Calculated properties

[HSE12s] CdS (11-20) surface [No. 160], 8.2 Å thin film: calculated E_gap = 2.86 eV; vs measured: bulk CdS (phase not stated): band gap 2.42 eV (direct, bulk)
[r2SCAN-L] HfNi7As2 [No. 139]: calculated E_gap = 0.00 eV